MnCu3Te4 (space group #215) by PET-OMat-S (machine-learned potential) → volume 26.0 Å³/atom
W2TiMoTe8 (space group #156), +0.8% uniaxial strain along [1-100] by mBEEF → density of states within about 0.4 eV of the Fermi level 0.250 states/eV per atom
WNi2 (space group #63), -1% biaxial strain in the (001) plane by PBEsol → density of states within about 0.2 eV of the Fermi level 0.735 states/eV per atom, energy relative to the unstrained cell 4.447 meV/atom, mean in-plane stress, positive in tension -5.827 GPa
Ti4NiAu3 (space group P4/mmm) by WC → density of states within about 0.2 eV of the Fermi level 1.311 states/eV per atom
ordered Ba0.5Sr0.5Sn2 (space group #10) by SevenNet-0 (machine-learned potential) → bulk modulus 27 GPa
La4PdO8 (space group #65) by CHGNet 0.3.0+D3(BJ) (machine-learned potential) → volume 14.0 Å³/atom
Y6Ir3CoNi2Zn3 (space group #44) by PBEsol → volume 18.6 Å³/atom
AgCd2GaSe4 (space group #8), +1% biaxial strain in the (010) plane by BLYP → energy relative to the unstrained cell 1.117 meV/atom, mean in-plane stress, positive in tension 0.603 GPa
ordered Mg0.5Cd0.25Zn0.25O (space group #6) by GW (G₀W₀@PBE) → computed smallest direct gap 2.848 eV
CI3F3Si (space group #12), at 1.5 GPa by HSE06+BSE → binding energy of the lowest direct exciton 1.266 eV
C6H2F4O2 (space group #14), +1% biaxial strain in the (010) plane by GLLB-SC → computed smallest direct gap 5.220 eV
CH7F5N6O2S (space group #2), at 1 GPa by r2SCAN+D3(BJ) → computed band gap 3.83 eV